First-principles data

DFT (PBEsol) gives ZrHfNb2N4 in No. 156 a lowest Γ-point phonon frequency excluding acoustic modes (imaginary reported as negative) of 101.3 cm^-1, a phonon-induced electrical resistivity parallel to the basal plane at room temperature of 65.10 μΩ·cm, a phonon-limited resistivity along the c axis at room temperature of 39.29 μΩ·cm, a λep of 0.556 and an electron mean free path (EMFP) at room temperature of 4.236 nm. DFT (r2SCAN) gives CuCdGaTe3 in Cm a lowest Γ-point phonon frequency excluding acoustic modes (imaginary reported as negative) of 40.66 cm^-1. r²SCAN+D3(BJ) predicts that Al2S2IBr in No. 8 (strained +3.6% in shear between [010] and [100]) has a lowest Γ-point phonon frequency excluding acoustic modes (imaginary reported as negative) of 38.77 cm^-1. WC gives HgRhNiIn in No. 216 a lowest Γ-point phonon frequency excluding acoustic modes (imaginary reported as negative) of 130.3 cm^-1.